## amorphous SiO2 of low density, reaction Si-O + NH3 → Si-NH2 + H-O of one molecule with one Si-O bond, at one 1.63 Å bond picked for a low transition state, with the attacked Si bonded to 4 O, and the leaving O to 2 Si at an angle of 125° to the bond, in the product
r2SCAN+rVV10 results
remark: the glass is a bond-switching model
partial charge of the attacked silicon from Bader analysis: 3.22 e
Bader effective charge of the departing O atom: -1.53 e
Bader charge on the N atom of the molecule: -1.62 e
atoms-in-molecules (AIM) net charge of the transferred hydrogen: 0.66 e